{"formula": "Al2BP3", "case": "slab model of the (100) surface, thickness ≈ 7 Å, indices referred to the ordered cell, Sb substituted for the outermost P", "xc": "GGA-PBEsol", "CBM depth below vacuum [eV]": 4.78}
{"formula": "Rh3Ni", "sg": "Pm-3m", "case": "(111) surface plane, 10.7 Å thin film", "xc": "GGA-PBEsol", "density of electronic states g(E) within roughly 0.2 eV on either side of the Fermi level [states/eV per atom]": 1.624, "spin polarisation in the vicinity of the Fermi level [%]": -6.94, "maximum local spin moment [Bohr magnetons]": 0.908}
{"formula": "barium cobaltite", "sg": "Cmcm", "case": "(100) surface plane, 8.5 Å thin film", "xc": "HSE", "VBM depth below vacuum [eV]": 6.18}
{"formula": "Ti2NbMoC4", "sg": "R-3m", "case": "(11-20) surface plane, 4.6 Å thin film", "xc": "LDA", "remark": "doubtful: it includes the strain energy of another functional's geometry", "specific surface energy [J m-2]": 3.85}